At the ωB97M-V//ωB97X-D3(BJ) level, the product complex for the gas-phase ligand-exchange reaction Al(CH₃)₂Cl + SiH₂I₂ → Al(CH₃)ClI + SiH₂ICH₃ (singlet) (remark: not checked against measurements) shows a H − H(separated reactants) at 298 K of -118.9 kJ/mol.